Computed values

When monoclinic Ce2Ni2Al3Si5 (space group No. 8) is calculated with HSEsol+SOC (remark: doubtful: the average over energy may be far from the value at the Fermi level itself, and can even change the other way), the DOS near EF (about ±0.4 eV) is 0.489 states/eV per atom.